Calculated properties

[LAK] CoPdCu (space group P-3m1), -1.5% biaxial strain in the (0001) plane: average DOS within approximately ±0.2 eV of the Fermi level = 0.644 states/eV per atom, spin polarisation in the vicinity of the Fermi level = -56.15 %, largest on-site spin moment = 2.079 Bohr magnetons
[DFT (r2SCAN)] CuGaSiO4 (space group I212121), at 3 GPa: computed E_g (direct) = 0.756 eV